| Formula | Symmetry | System | Theory | Remark | Formation energy relative to that of off-center F on Al's site [eV] |
|---|---|---|---|---|---|
| NiAl | Pm-3m | F at a vacancy of Ni near Ni on Al's site | RPBE | not checked against measurements | -0.65 |